First-principles data

PdLuGe (Imm2, orthorhombic) (at the r2SCAN equilibrium geometry, lattice constants ordered a < c < b) was studied in HSE06, where its average Fermi velocity equals 6.07 ×10⁵ m/s.